Computed values

Crystal  Symmetry  Functional  Result  experimental value
Ba2PbWO6  Fm-3m  HSE  magnetic moment 0.00 μB per atom  -
LaCuBi2  P4/nmm  r²SCAN+rVV10  magnetic moment 0.00 μB per atom  -
La2BiThO4  P4/mmm  r²SCAN  density 8.08 g/cm³; energy above competing phases 5 meV/atom; cohesive energy 6.83 eV/atom; states at Fermi level 0.09 per eV per atom  -
KLa2CuTeS3  R3m  r²SCAN  magnetic moment 0.00 μB per atom  -
Ag2HgF4  P4_32_12  HSE  calculated least direct gap 1.62 eV  -
NaAlMoO4F2  P2_1/c  r²SCAN  density 3.54 g/cm³; energy above competing phases 32 meV/atom; cohesive energy 5.38 eV/atom  -
BaPd3Be2  P6/mmm  r²SCAN  magnetic moment 0.00 μB per atom  -
sodium fluoride  P4_2/m  r²SCAN, of the electrons alone, at long wavelengths  birefringence 0.006; refractive index 1.311  NaF (villiaumite, Fm-3m): refractive index = 1.327 (at 589 nm)
ZnPdPt2O6  Cmmm  PBEsol, at 300 K with vibrations  volume at 300 K with vibrations by PBEsol 11.15 Å³ per atom  -
LiGaAl  I4mm  r²SCAN  density 3.51 g/cm³; cohesive energy 2.81 eV/atom; states at Fermi level 0.20 per eV per atom  -
HfS2I2  C2/m  r²SCAN+rVV10  electron effective mass 1.90 electron masses  -
Bi2O2(C4O4)  C2/m  r²SCAN+rVV10  lowest optical vibration 51 cm⁻¹; highest vibration at Γ, with the longitudinal shift 1812 cm⁻¹; total width of the hyperbolic ranges 491 cm⁻¹; lowest polar vibration 90 cm⁻¹  -
SrMgSbH  P3m1  r²SCAN  density 4.12 g/cm³; energy above competing phases 23 meV/atom; cohesive energy 2.91 eV/atom  -
Ba3Co(CN)3  P63/m  r²SCAN  density 4.43 g/cm³; energy above competing phases -145 meV/atom; cohesive energy 5.54 eV/atom  -
K2GeCl4F2  C2/m  r²SCAN  volume 23.2 Å³ per atom  -
Na2PdTe2  Cmc2_1  r²SCAN  electronic permittivity 9.00; lowest optical vibration at Γ 18 cm⁻¹; highest vibration at Γ, with the longitudinal shift 203 cm⁻¹  -
CsHS  P4/nmm  r²SCAN+rVV10  formation energy -0.95 eV per atom  CsHS (Pm-3m): formation enthalpy = -263.2 kJ/mol
LiNiCuSi  F-43m  r²SCAN  magnetic moment 0.00 μB per atom  -
NaAg3S2  Fd-3m  r²SCAN  density 5.71 g/cm³; energy above competing phases -3 meV/atom; cohesive energy 3.06 eV/atom  -
SrSbH  P4/nmm  GGA-PBEsol  volume 24.9 Å³ per atom  -
Li2NiMnO4  P2/m  r²SCAN+U  formation energy -1.92 eV per atom  -
CaPd2Ga2  I4/mmm  GGA-PBEsol  formation energy -0.66 eV per atom  -
Li2Ti4N5  P-3m1  GGA-PBEsol  formation energy -1.57 eV per atom  -
Hf3In4  P4/mbm  r²SCAN  spin polarisation of the current, negative for the minority spin 0.0 %; lowest plasma frequency of any direction 2.01 eV; highest plasma frequency of any direction 2.49 eV; resistivity times mean free path 27.6 10⁻¹⁶ Ω m²; resistivity times mean free path, along the best axis 23.2 10⁻¹⁶ Ω m²; resistivity times mean free path, along the worst axis 30.6 10⁻¹⁶ Ω m²  -